DFT results

Compound	Symmetry	Functional	Formation enthalpy [eV/atom]	experimental value
wurtzite indium monoarsenide	P63mc, #186	DFT-LDA	-0.19	InAs (F-43m): formation enthalpy -57.8 kJ/mol